When the orthorhombic Ir5Rh4 (001) surface [Immm, orthorhombic] (22.8-Å-thick slab) is calculated with rev-vdW-DF2, the density of states within about 0.2 eV of the Fermi energy is 1.139 states/eV per atom.
When the rhombohedral Ca2LaZn2Ga2 (11-20) surface [R-3m, rhombohedral] (8.8-Å-thick slab) is calculated with r²SCAN+D3(BJ), the density of states within about 0.2 eV of the Fermi energy is 0.587 states/eV per atom.
We ran LDA on the tetragonal Sr2Pd2Ag (100) surface [P4/mbm, tetragonal] (11.1-Å-thick slab) and found that its density of states within about 0.2 eV of the Fermi energy is 0.389 states/eV per atom.
We ran rev-vdW-DF2 on the rhombohedral Li2SrAg2P2 (10-11) surface [R-3m, rhombohedral] (3.7-Å-thick slab) and found that its density of states within about 0.2 eV of the Fermi energy is 0.193 states/eV per atom.
When the trigonal In2Sn7 (0001) surface [P-31m, trigonal] (8.6-Å-thick slab) is calculated with vdW-DF-cx, the density of states within about 0.2 eV of the Fermi energy is 0.477 states/eV per atom.
We ran r²SCAN on the orthorhombic Nb5Fe (100) surface [Cmmm, orthorhombic] (6.8-Å-thick slab) and found that its density of states within about 0.2 eV of the Fermi energy is 0.988 states/eV per atom, its degree of spin polarisation around E_F is -6.03 % and its max. atomic spin moment m_s is 2.193 Bohr magnetons.
We ran PBEsol on the trigonal V4Au2CN (10-10) surface [P-3m1, trigonal] (5.0-Å-thick slab) and found that its density of states within about 0.2 eV of the Fermi energy is 0.876 states/eV per atom, its degree of spin polarisation around E_F is 36.65 % and its max. atomic spin moment m_s is 1.017 Bohr magnetons.
We ran HSE06 on the trigonal Zr2O (11-20) surface [P-3m1, trigonal] (6.5-Å-thick slab) and found that its density of states within about 0.2 eV of the Fermi energy is 0.509 states/eV per atom.
When the monoclinic Sc3Pd7 (100) surface [C2/m, monoclinic] (14.1-Å-thick slab) is calculated with HSE12s, the density of states within about 0.2 eV of the Fermi energy is 0.325 states/eV per atom.
We ran HSE06 on the monoclinic Nb5V (100) surface [C2/m, monoclinic] (4.8-Å-thick slab) and found that its density of states within about 0.2 eV of the Fermi energy is 0.564 states/eV per atom.
When the (311) facet of purple plague (AuAl2) [Fm-3m, cubic] (5.4-Å-thick slab) is calculated with r²SCAN (remark: doubtful), the density of states within about 0.2 eV of the Fermi energy is 0.422 states/eV per atom.
We ran HSE06 on Pu [Fddd] and found that its density of states within about 0.2 eV of the Fermi energy is 0.936 states/eV per atom and its average band velocity magnitude at E_F is 3.208 10⁵ m/s.
When the orthorhombic La3GeS2 (001) surface [Immm, orthorhombic] (18.8-Å-thick slab) is calculated with r²SCAN, the density of states within about 0.2 eV of the Fermi energy is 0.352 states/eV per atom.
We ran r²SCAN on the cubic ScAgZnAl (110) surface [F-43m, cubic] (6.8-Å-thick slab) and found that its density of states within about 0.2 eV of the Fermi energy is 0.596 states/eV per atom.
When hexagonal Hf2CSe [P6_3/mmc, hexagonal] is calculated with PBEsol, the density of states within about 0.2 eV of the Fermi energy is 0.166 states/eV per atom, the isotropic shear modulus μ (Hill approximation) is 124.2 GPa, the Hill-averaged Young's modulus is 301.0 GPa, the elastic stiffness coefficient c11 is 314.0 GPa, the elastic stiffness coefficient c12 is 85.78 GPa and the elastic stiffness coefficient c13 is 109.5 GPa.
When monoclinic Ta5Pt [C2/m, monoclinic] is calculated with r²SCAN, the density of states within about 0.2 eV of the Fermi energy is 0.608 states/eV per atom.